compound	functional	remark	forward activation barrier from the adsorbed reactant [eV]
dissociation of adsorbed SiH2OC(CH3)(CHC(CH3)(O)) into adsorbed SiHOC(CH3)(CHC(CH3)(O)) and an adsorbed H atom on the Si-terminated (111) surface of NiSi2	optB88-vdW//rev-vdW-DF2	the same calculation in rev-vdW-DF2 missed its lab check	0.60